Calculated properties

r2SCAN predicts that hexagonal Ca5 Cl1 O12 P3 in #176 has a calculated minimum direct band gap of 6.32 eV.

r2SCAN predicts that Mg2Cu2Au3 in Cmmm has a volume per atom of 15.9 Å3/atom.

r2SCAN gives orthorhombic Ge3 Pt1 Sr2 in #69 an electronic density of states N(EF) with SO coupling of 0.34 per eV per atom.

r2SCAN+rVV10 predicts that CsCuCrTeSe2 in P21/m has a site-projected magnetic moment of Cu of -0.04 μB, a site-projected magnetic moment of Cr of 2.87 μB and a site-projected magnetic moment of Te of -0.06 μB.

r2SCAN+rVV10 gives LaY3Sb4 in Cmmm a real dielectric function ε1(633 nm) of 8.9 and an ε2 at 633 nm of 11.

r2SCAN+rVV10 gives Cs2PaPuS4 in P2/m a Js of 0.35 T and a spin polarization at EF of 96 %.

r2SCAN shifted to the HSE06 gap + spin-orbit coupling predicts that rhombohedral Br1 O1 Pa1 Te1 in #160 has a calculated blueshift of the absorption onset from the bandgap of 0.03 eV, an optical absorption edge at 10 μm⁻¹ (direct transitions only) of 1.07 eV, an α_dir(589 nm) of 26 per μm and an ideal solar cell efficiency for a 0.5 μm thick absorber with direct absorption only of 23.2 %.

r2SCAN+U shifted to the HSE06 gap predicts that triclinic Cr1 F6 Pb2 in #2 has an index of refraction at 589 nm along a principal axis tilted 40° from a of 1.81, a RI at 589 nm (38° from the c axis) of 1.82 and a n (λ = 589 nm, E at 51° to b) of 1.82.